DFT results

Crystal & Space group & Case & Theory & Remark & Result & experimental value \\
\hline
In2GaAlSb4 & R3m & - & GGA-PBEsol & - & shear modulus (Hill average) 23.60 GPa; Young's modulus (Hill average) 60.61 GPa; elastic constant C11 81.18 GPa; elastic constant C12 31.92 GPa; elastic constant C13 26.39 GPa; elastic constant C33 89.12 GPa & - \\
Mg2N2Zn & I4/mmm, tetragonal & - & LC-ωPBE & - & calculated band gap 6.17 eV & - \\
HfIrLiPb & F-43m, cubic & - & r²SCAN & doubtful & hole mass (harmonic mean over directions) 0.573 m_e & - \\
Cd4S6SeZn3 & R3m, rhombohedral & under biaxial strain of -0.5% in the (0001) plane & GGA-PBEsol & without LO-TO splitting & highest zone-center phonon frequency 333 cm-1 & - \\
Co4HfSi4Ti & Cmmm, orthorhombic & - & r2SCAN+rVV10 & - & calculated band gap 0.00 eV & - \\
Rb4Li2BiSb & Amm2 & - & HSEsol & - & bulk modulus 14 GPa & - \\
AlCu3Ni2 & P3m1, trigonal & - & GGA-PBEsol & - & density of states within about 0.2 eV of the Fermi level 0.701 states/eV per atom; spin polarisation near the Fermi level -21.95 %; shear modulus (Hill average) 65.01 GPa; Young's modulus (Hill average) 172.8 GPa; elastic constant C11 251.2 GPa; elastic constant C12 135.2 GPa & - \\
Cl4F2LuY & C2, monoclinic & - & rev-vdW-DF2 & - & volume 19.8 Å³/atom & - \\
Al2HfN & Immm, orthorhombic & - & RPA@r2SCAN & - & formation energy -0.56 eV/atom & - \\
α-N & Pa-3, cubic & under 2 GPa pressure & r2SCAN+D3(BJ) & doubtful: the result may have an error that comes from the set-up or the analysis & lowest optical phonon at the zone centre (negative if imaginary) 43.23 cm⁻¹ & - \\
Ca3Ga2Mg6Sr & R3m, rhombohedral & - & SCAN & doubtful: it includes the strain energy of another functional's geometry & formation energy -0.22 eV/atom & - \\
Ag3O4Sb & P-43n, cubic & uniaxial strain ∥ [110]: +2%, transverse dimensions constant & HSE12 & doubtful & calculated smallest direct gap 1.356 eV & - \\
Rb4SSe & P4/mmm, tetragonal & - & HSE03+SOC & - & lowest optical phonon at the zone centre (negative if imaginary) 45.61 cm⁻¹ & - \\
Mg5SSeTe3 & R3m & +1.6% uniaxial strain along [0001] & HSE & - & calculated band gap 2.42 eV & - \\
MnPt5 & Cmmm, orthorhombic & - & GGA-PBEsol & without LO-TO splitting & highest zone-center phonon frequency 219 cm-1 & - \\
Pt4Ti3 & I4/mmm, tetragonal & [100] axis strained uniaxially by -1.6% & r²SCAN & without LO-TO splitting & highest zone-center phonon frequency 271 cm-1 & - \\
Al3Mn2Ni & P4/mmm, tetragonal & - & r²SCAN & doubtful & bulk modulus 122 GPa & - \\
GeNi2Pd & P4/mmm, tetragonal & - & N12 & without LO-TO splitting & highest zone-center phonon frequency 264 cm-1 & - \\
AuSe2 & P63/mmc, hexagonal & - & rev-vdW-DF2 & - & volume 24.9 Å³/atom & - \\
AgCl7Cs2 & I4/mmm, tetragonal & - & DFT-LDA & - & volume 27.1 Å³/atom & - \\
BeO & P63/m, hexagonal & - & PET-OMAD-S (machine-learned potential) & - & shear modulus (Hill average) 95.27 GPa; Young's modulus (Hill average) 240.7 GPa; energy relative to the P42/mnm structure 53.14 meV/atom; Poisson's ratio (Hill average) 0.263; longitudinal speed of sound in a polycrystal 10.79 km/s; transverse speed of sound in a polycrystal 6.114 km/s & BeO (P63mc): shear modulus 143 GPa (density 2.84 g/cm3, not fully dense), Young's modulus 380 GPa (ceramic, 298 K), Poisson's ratio 0.26 (ceramic, 99.5% BeO), longitudinal speed of sound 11910 m/s, or 11.91 km/s (porosity 0.006); BeO (wurtzite, P63mc): transverse speed of sound 7.411 km/s (298 K, Hill average of single-crystal elastic constants, ultrasonic pulse) \\
As2K2MgZn & P-4m2, tetragonal & - & PET-OMAD-S (machine-learned potential) & - & volume 24.8 Å³/atom & - \\
BIn2P3 & I-4m2, tetragonal & - & PET-OMAD-S (machine-learned potential) & - & volume 20.0 Å³/atom & - \\
MgRh2Y2 & Immm, orthorhombic & under 6 GPa pressure & r²SCAN & - & lowest optical phonon at the zone centre (negative if imaginary) 117.8 cm⁻¹ & - \\